Task: estimate the ωB97X-D3(BJ) result for the exit-channel complex of the gas-phase protolysis Ti(N(CH₃)₂)4 + H₂O₂ ⟶ Ti(N(CH₃)₂)3(OOH) + HN(CH₃)₂ (2S+1 = 1).
Answer: Ti-N internuclear distance for the bond broken in going from reactants to products 3.52 angstrom, Ti-N Mayer bond order (bond broken by the reaction) 0.04, H-O internuclear distance for the bond broken in going from reactants to products 3.03 angstrom, H-O Mayer bond order (bond broken by the reaction) 0.00, r_Ti–O (bond formed during the reaction) 1.89 angstrom and Ti-O MBO (bond formed on reaction) 1.34